Computed values

We ran PBEsol on r2SCAN geometries on vacancy-mediated Rh diffusion in TiAl3 in I4/mmm (starting from an Rh_Al–V_Al pair, whose minimum-energy arrangement puts Rh on the Ti sublattice) (remark: not checked against measurements; the host rearranges differently round the pair and the lone vacancy) and found that its solute-vacancy binding energy (positive if they attract) is 0.55 eV. When the reaction Al(CH3CH(CH2)CH3)2Cl* → Al(CH3CH(CH2)CH3)Cl* + CH3CH(CH2)CH3* on Al-terminated NiAl(100) is calculated with r2SCAN+rVV10//rev-vdW-DF2 (remark: the same calculation in rev-vdW-DF2 missed its lab check), the activation barrier from the adsorbed reactant is 0.35 eV and the energy of the transition state relative to the gas-phase reactant is -2.06 eV. When a single Cl adatom on bare RuAl(110) is calculated with rev-vdW-DF2, the distance to the nearest Al atom (at the easiest hop's saddle) is 2.37 Å, the height above the clean surface's outermost atom (at the easiest hop's saddle) is 2.04 Å, the Bader charge (at the easiest hop's saddle) is -0.68 e and the magnitude of its Hirshfeld spin moment (at the easiest hop's saddle) is 0.00 μB. We ran HSE06//r2SCAN+rVV10 on the reaction 1/2 O2(g) → O(surface) on asymmetric-dimer Si0.5Ge0.5(100)-p(2×2) dosed from the pristine state to 13.1 adsorbed O per nm² (in-plane supercell area: 1.23 nm2) (remark: r2SCAN+rVV10 missed its lab check on metals; a rebuilt layer, which a real surface needn't reach; one random arrangement of the alloy) and found that its mean reaction energy (from zero up to this coverage) is -4.02 eV and its mean reaction energy (from 9.8 per nm² up to this coverage) is -4.04 eV. When the dissociation of aqueous [Co(C6H5O7)(H2O)3] into H⁺ and [Co(C6H4O7)(H2O)3]⁻ (ligand, in any protonation state: citrate) is calculated with ωB97M-V/C-PCM//B3LYP-D4 with no outer waters and a literature proton hydration energy (remark: the same calculation in ωB97M-V/SMD missed its lab check), the pKa at 25 °C is 6.1. When C on O's site next to Sc on Hf's site in HfO2 in Pca21 (charge 0, spin 1/2, on the O site with 3 Hf at a mean 2.10 Å, about C1 symmetry, nucleus: O with 2 Hf at 2.00 to 2.05 Å and 1 Sc at 2.31 Å, 2.86 Å from the atom with the most spin) is calculated with r2SCAN on HSE06 geometries (remark: this charge is never the stable one; the electron may be partly the host's own), the quadrupole coupling eQVzz/h of ¹⁷O is 0.96 MHz and the net spin on the atom (in its Voronoi cell) is 0.029 electrons. When the reactant-side complex (gas-phase ligand exchange, MoH2Cl3 + AlH3 → MoH3Cl2 + AlH2Cl) (calculated as a doublet) is calculated with r2SCAN-D4//ωB97X-D3(BJ) (remark: not checked against measurements), the enthalpy at 298 K relative to the separated reactants is -100.9 kJ/mol. When N on O's site next to interstitial Li in alpha-quartz SiO2 in P3221 (net spin 1 μB at charge +1 and 0 μB at charge 0) is calculated with r2SCAN + one-dimensional multiphonon theory with HSE06 coupling (remark: from an extrapolated curve; such values missed their lab check badly, and real capture can be far faster), the direct multiphonon capture cross-section at 300 K (hole capture at charge 0) is 1.3e-16 cm². We ran rev-vdW-DF2 on the reaction NiCp2* → Ni(cyclo[CCHCHCHCH])(Cp)* + H* on Ni/Si-terminated NiSi(111) precovered with 3.9 I per nm² (1.54 nm² cell) (remark: this method missed its lab check on clean surfaces' barriers) and found that its activation barrier from the adsorbed reactant is 1.00 eV and its energy of the transition state less that on the clean surface, both relative to the gas is 0.47 eV. We ran TASK on r2SCAN geometries on Zn-site-doped ZnTe (F-43m) with 2.8×10²⁰ Ga atoms per cm³ (1.56% of that sublattice) (neutral dopants in a periodic supercell, lattice constants fixed at the undoped r2SCAN+rVV10 values, without SOC) (remark: not checked against measurements; other states lie between the host-like edges) and found that its calculated gap between the doped cell's filled and empty bands (at the sampled k-points) is 0.356 eV. We ran r2SCAN with semicore states on a Ga atom (bonded to 4 O at 1.83 to 1.87 Å) in amorphous InGaO_x (In/Ga = 1/2) (defect-free, melt-quenched sample 4) (remark: such values missed their lab check; a learned potential made the glass; the sign means little, as η is near 1) and found that its quadrupole coupling C_Q of ⁷¹Ga is 12.8 MHz. When the recoil ejection of MgF4 from the surface of initially clean MgO(100) in which O is replaced by 2 F, 5.7 per square nanometre (outward-normal kick to the whole MgF4 group incl. shared ligands, 1 Mg-O and 8 F-Mg bonds to the surface, Mg 0.16 Å below the highest atom, 1.41 nm² cell, 0 K) is calculated with RPBE on r2SCAN geometries (remark: not checked against measurements), the frozen-atom removal energy (to take neutral MgF4 far away with every atom frozen) is 15.10 eV. When an O atom (bonded to 3 Ga and 1 Zn; 2.91 Å from the defect) at interstitial H (charge -1; as a hydroxyl; nearest metals Ga at 2.4 Å, Ga at 2.6 Å, Ga at 2.8 Å, Ga at 2.9 Å and Ga at 3.1 Å) in amorphous GaZnO_x (Ga/Zn = 2/1) is calculated with r2SCAN meta-GGA (remark: such values missed their lab check; a learned potential made the glass; metals trap two of the electrons), the quadrupole coupling C_Q of ¹⁷O is 5.05 MHz and the field-gradient asymmetry η is 0.56. We ran DFT (PBEsol) on the band of the Mo-Cl stretch of Cl bonded to Mo (mixed with the skeletal bend at Mo bonded to Cl and three O; one mode per cell) at the reacting site after the step O-H* + MoO2Cl2 → O-MoO2Cl* + HCl on hydroxylated cubic bixbyite Y2O3(111) at a bridging OH coverage of 3.1 per nm² (slab model with a cell area of 1.9 nm²) (remark: such values missed their lab check in r2SCAN+rVV10; the product may have lower forms) and found that its harmonic wavenumber is 445 cm-1. When Zn2SnO4 (P4122) with Ce at 1.5×10²¹ cm⁻³ on 6.25% of Zn sites (periodically repeated neutral dopants, site with 4 O neighbors and point symmetry 2, r2SCAN lattice constants of the pristine host, no SOC) is calculated with HSE06 on r2SCAN geometries (remark: this method missed its lab check), the calculated change in the band gap on doping (between the host-like band edges) is 0.003 eV. We ran harmonic transition-state theory on RPBE//rev-vdW-DF2 on the reaction Ni(PF3)* → Ni* + PF3* on Ni-terminated δ-Ni2Si(100) (axes b < a < c) precovered with 8.6 SiCl per nm² (periodic surface cell of 1.05 square nanometres) (remark: the layer rearranges into a higher form than its reference, and a lower one may exist; the layer has a lower arrangement that the search missed) and found that its log10 of the forward rate constant in s⁻¹ (200 °C) is 12.5, its log10 of the forward rate constant in s⁻¹ (300 °C) is 12.7 and its log10 of the forward rate constant in s⁻¹ (400 °C) is 12.9. When the Cl–C complex (Cl_{i}–C_{Si}) in Si (spin state with total moment 0 μB for defect charge +1 and 1 μB for defect charge 0) is calculated with r2SCAN meta-GGA (remark: from an extrapolated curve; such values missed their lab check), the relaxation energy (charge 0, from the geometry of charge +1) is 0.11 eV and the Huang Rhys factor (charge 0, from the geometry of charge +1) is 4.8. We ran r2SCAN+rVV10//rev-vdW-DF2 on the reaction Rh(EtCp)(CO)2* → Rh(cyclo[C(CHCH3)CHCHCHCH])(CO)2* + H* on Rh(111) precovered with 1.3 (EtCp) per nm² (periodic surface cell of 1.57 square nanometres) (remark: the same calculation in rev-vdW-DF2 missed its lab check on clean surfaces' barriers; the slab's lower magnetic state isn't used; the clean surface's value is doubtful) and found that its energy of the transition state less that on the clean surface, both relative to the gas is -0.02 eV. When an O atom (bonded to 1 In, 1 Ga and 2 Zn; 3.29 Å from the defect) at an O vacancy with one H 4.0 Å away (charge -1; as H on metal; the missing O was bonded to 2 In and 2 Zn; the metals nearest to the vacant site are In at 1.3 Å, In at 1.7 Å, In at 2.8 Å, Zn at 3.8 Å and Ga at 3.8 Å) in amorphous In-Ga-Zn oxide (In:Ga:Zn = 3:1:2) is calculated with LAK on r2SCAN geometries (remark: such values missed their lab check; a learned potential made the glass; metals trap two of the electrons, and in HSE06 such forms are almost never as stable as charge +1), the quadrupole coupling C_Q of ¹⁷O is 2.50 MHz. We ran HSE06 + transition-state theory with r2SCAN prefactors on hydrogen-occupied oxygen vacancy (one H) in a-In-Ga-Zn-O, metal atomic ratio In:Ga:Zn = 5:1:6 (averaged across sites) (remark: a learned potential made the glass; not checked against measurements; in r2SCAN it would probably ionise first at some sites) and found that its log10 of the lowest-barrier hop's rate per second (charge +1, from H on metal to a hydroxyl, at 100 °C) is -0.9. When the H–S complex (H_{i}–S_{P}) in InP (minimum-energy configuration at every charge state) is calculated with r2SCAN meta-GGA (remark: the pair may not be bound), the transition level above valence band (+2/0) is 0.57 eV, the pressure coefficient of the transition level's height above the valence band (+2/0) is -39 meV/GPa and the pressure coefficient of the transition level's depth below the conduction band (+2/0) is 125 meV/GPa. When Ca on Zr's site next to Si on Zr's site in monoclinic ZrO2 in P21/c (charge -1, spin 1/2, about C1 symmetry, nucleus: Zr with 7 O at 2.07 to 2.26 Å, 2.26 Å from the atom with the most spin) is calculated with r2SCAN on HSE06 geometries (remark: this charge is never the stable one; the isotropic part is numerically unsure by about 3 MHz; the isotropic part lacks core polarization; in a test radical the isotropic part was over 25% off the all-electron value), the isotropic ⁹¹Zr hyperfine coupling a is 10.5 MHz. We ran r2SCAN+rVV10 on a Si dangling bond (backed by two Si and one O) near the interface of Al2O3 on Si(001) (0.6 Å into the Si from interface 2, the lower (001) face of Si against Al2O3, total charge 0, reaction: Si-H + H2O → Si-OH + H2) (remark: one path at one site in one model; not checked against measurements) and found that its forward barrier is 1.32 eV, its reverse barrier is 1.46 eV and its reaction energy (final less initial state) is -0.14 eV. When a single Sb adatom at a close-packed step of Al(100) is calculated with transition-state theory on PBEsol with r2SCAN+rVV10's prefactor (remark: the same calculation in r2SCAN+rVV10 missed its lab check on barriers), the rate per path of descending the step by a hop (25 °C) is 0.0012 s⁻¹, the rate per path of descending the step by a hop (100 °C) is 1.3 s⁻¹, the rate per path of descending the step by a hop (250 °C) is 3700 s⁻¹ and the rate per path of descending the step by a hop (400 °C) is 310000 s⁻¹. When a Zn atom (bonded to 4 O; 2.09 Å from the defect) at an O vacancy (charge 0; the missing O was bonded to 2 Ga and 1 Zn; nearest metals Ga at 1.2 Å, Ga at 1.6 Å, Zn at 2.1 Å, Zn at 2.8 Å and Ga at 3.2 Å) in amorphous Ga-Zn oxide (Ga:Zn = 1:1) is calculated with HSE06 on r2SCAN geometries (remark: such values missed their lab check; a learned potential made the glass), the quadrupole coupling C_Q of ⁶⁷Zn is -20.5 MHz. We ran PBEsol ΔSCF on r2SCAN+rVV10 geometries on an N atom (in C8H25N4Ti; bonded to H, 2 C and Ti; donating an H bond to O) of reacted Ti(NMe2)4 (turned into C8H25N4Ti (with H from the slab, on O)) on OH/NH-terminated β-Si3N4(0001) with 6.0 OH nm⁻² and 6.0 NH nm⁻² (0.67 nm⁻² coverage) (remark: its lab check passed, but had no case like this; the surface is metastable, as it has a lower form; other products may be lower) and found that its core-level N 1s binding energy (from the vacuum level of the adsorbate-free surface, calibrated to one measured line) is 405.64 eV and its core-level N 1s binding-energy shift (relative to the substrate's own line) is 2.72 eV. When a single Hf adatom on bare θ-TaN(0001), ending in Ta is calculated with rev-vdW-DF2 (remark: the same calculation in r2SCAN+rVV10 missed its lab check on metal adatoms), the adsorption energy from the free atom (negative if bound) is -6.010 eV. When an isolated W adatom on Cu(100) with 25% Ag in the top layer is calculated with r2SCAN+rVV10 (remark: the adatom is metastable, as it's lower once it enters or rearranges the surface; the added element's arrangement is assumed), the energy change on exchange with a surface atom is -1.156 eV. When the N–As complex (N_{O}–As_{Ge}) in tetragonal GeO2 (minimum-energy configuration at every charge state) is calculated with r2SCAN meta-GGA (remark: not checked against measurements), the transition level above valence band (+1/0) is 0.72 eV, the pressure coefficient of the transition level's height above the valence band (+1/0) is -2 meV/GPa and the pressure coefficient of the transition level's depth below the conduction band (+1/0) is 54 meV/GPa. When an ordered monolayer of the carboxylic acid C11H5F17O2 (R-COOH → RCOO* + ½ H2, R = 1H,1H,2H,2H-perfluorodecyl) on clean Ti(0001) single-crystal surface (2.25 molecules per square nanometre, with 1 in the computational cell) is calculated with BEEF-vdW on rev-vdW-DF2 geometries (remark: not checked against measurements; r2SCAN+rVV10's magnetism here may be an artefact; a carboxylate has bent over, and binds through its carbon too; without spin, though the layer may be magnetic), the reaction energy per molecule (from the uncoated surface and the gas, negative if favourable) is -5.21 eV. When F⁻-induced Sn–O bond scission in the SnO2 model cluster SnF3-OSn(OH)3 in water (3 added explicit waters, c(etchant) = 1 mol/L, via initial addition of the new group to the metal) is calculated with PBE0-D3(BJ)/SMD//B3LYP-D4 (remark: this method missed its lab check; no saddle was found, so a constrained structure stands in for it; includes the metal's uptake of water; the metal may hold too few waters; forms with a further bridge, which can be much lower, were left out), the Gibbs energy of the second transition state relative to the separated reactants (Sn-O breaks, 25 °C) is -105.5 kJ/mol. We ran r2SCAN on HSE06 geometries on Hf-site Y in ordered Hf0.5Zr0.5O2 in Pc (polar orthorhombic phase, Hf and Zr in alternate (001) planes, charge +1, spin 1, about C1 symmetry, nucleus: Y with 7 O at 2.15 to 2.40 Å, part of the defect, 4.63 Å from the atom with the most spin) (remark: a lower, rearranged state exists; the defect's images may have set the spin's place) and found that its net spin on the atom (in its Voronoi cell) is 0.002 electrons.